SrLi4As2 (R-3m, #166), (11-20) facet, 8.7 Å film by SCAN => electron affinity 2.42 eV
Ga7CuBa2 (C222, #21), tin atom occupying a gallium lattice site (site 1 of 5), 1 in 21 by r2SCAN => substitution energy 0.18 eV
La2AsSe (R-3m, #166) by r2SCAN => lattice constant a 4.349 Å, lattice constant c 21.33 Å
Pb2CaO2Cl2, antimony atom occupying a lead lattice site in a sheet, 1 in 10 by r2SCAN (remark: doubtful) => ionization potential 4.32 eV
Ga2TeSe (P-6m2, #187), neutral vacancy on the gallium sublattice (next to 1 Ga and 3 Se), 32-atom cell, from the pure elements by PET-OMat-S+D3(BJ) (machine-learned potential) => defect formation energy 2.47 eV
Au4Sr5Ge (P4/mmm, #123), lanthanum atom occupying a strontium lattice site (site 3 of 3), 1 in 20 by r2SCAN+D3(BJ) (remark: doubtful) => substitution energy -0.34 eV
Zn5HgS3Se3 (Pm, #6) by HSE06 => calculated widest gap near the Fermi level 2.041 eV, calculated gap between filled and empty levels 2.041 eV
Cu3AgSr2As4 (P-4m2, #115), neutral silver-on-copper antisite (4-fold site), 30-atom cell, from the pure elements by HSE06 (remark: doubtful: it includes the strain energy of another functional's geometry) => defect formation energy 0.10 eV